Calculated properties

Within r²SCAN, Re3B on 3C-SiC(110) is found to have an interface energy of 2.69 J/m².

Ta2Ni on α-Ga2O3(0001) was studied in r²SCAN, where its interface energy equals -2.16 J/m².

Au2Ga on InAs(001) was studied in r²SCAN, where its interface energy equals 0.46 J/m².

Within r²SCAN, NbH2 on ZnTe(001) is found to have an interface energy of 1.42 J/m².

Within r²SCAN, RuAl on 6H-SiC(000-1) is found to have an interface energy of 2.19 J/m².

Within r²SCAN, Ca5Sb3 on GaN(0001) is found to have an interface energy of 1.26 J/m².

PdSb on β-Ga2O3(100) was studied in r²SCAN, where its interface energy equals 1.26 J/m².

Rh2Si on CdSe(0001) was studied in r²SCAN, where its interface energy equals 1.14 J/m².

Within r²SCAN, NbIr3 on AlSb(110) is found to have an interface energy of 1.02 J/m².

Within r²SCAN, Ti3Pt5 on diamond(001) is found to have an interface energy of 3.94 J/m².

Nb3Sn on AlN(0001) was studied in r²SCAN, where its interface energy equals 2.23 J/m².

Zr2Rh on ZnO(10-10) was studied in r²SCAN, where its interface energy equals -2.98 J/m².

Within r²SCAN, Pt2Si on Si(111), with interfacial Ti is found to have an interface energy of 0.14 J/m².

ScAs on 3C-SiC(110) was studied in r²SCAN, where its interface energy equals 2.48 J/m².

Within r²SCAN, Cu2Sb on InGaAs2(001) is found to have an interface energy of 0.59 J/m².

Within r²SCAN, VIr3 on GaAs(001) is found to have an interface energy of 1.13 J/m².

Zr2Si on AlAs(001) was studied in r²SCAN, where its interface energy equals 0.45 J/m².

ErSi on Si(001), with segregated C was studied in r²SCAN, where its interface energy equals 1.14 J/m².

Within r²SCAN, NiSi2 on CdS(10-10) is found to have an interface energy of 0.97 J/m².

Ag on GaN(10-10) was studied in r²SCAN, where its interface energy equals 1.81 J/m².

Within r²SCAN, NbH2 on AlGaN2(0001) is found to have an interface energy of -0.30 J/m².

Within r²SCAN, IrSn on diamond(110) is found to have an interface energy of 4.30 J/m².

Y on GaN(0001) was studied in r²SCAN, where its interface energy equals -3.15 J/m².

ScSi on Si(111), with segregated O was studied in r²SCAN, where its interface energy equals -0.43 J/m².